DFT (r2SCAN) predicts that tetragonal La2Hf2O5S2 (I4/mmm) has an ion-clamped dielectric constant (r²SCAN) of 4.85. DFT (r2SCAN) gives spinel CdRh2O4 a r2SCAN electron-phonon coupling constant λ at a doping of 0.05 electrons per atom of 0.325, a logarithmic moment ω_log of the r2SCAN Eliashberg spectral function at a doping level of 0.05 e⁻/atom of 25.4 meV, a r2SCAN superconducting transition temperature from anisotropic theory with 0.05 added electrons per atom of 0.2 K and a r2SCAN superconducting transition temperature at a doping of 0.05 electrons per atom of 0.2 K.